Calculated properties

Compound & Case & Theory & Mean hafnium-oxygen bond length to the surface before the kick [Å] & Interatomic distance in the Hf–F bond to the surface before momentum transfer [Å] & Interatomic distance in the F–Hf bond to the surface before momentum transfer [Å] & Intra-group Hf-F bond length in the unkicked structure [Å] & Total Bader charge of the group before recoil [e] & net Bader charge of the kicked hafnium atom prior to recoil [e] \\
\hline
fluorinated m-HfO2(001) with a bridging-F coverage of 7.6 nm⁻², subsequently modified by exchanging O for 2 F at 0.9 nm⁻² & recoil ejection of HfF from the surface, HfF with its bridging ligands kicked collectively along the outward normal, 5 Hf–O + 1 Hf–F + 1 F–Hf bonds to the surface, Hf depth 2.23 Å below the top atom, cell area 1.06 nm², 0 K & r2SCAN & 2.14 & 2.14 & 2.09 & 2.05 & 1.92 & 2.65 \\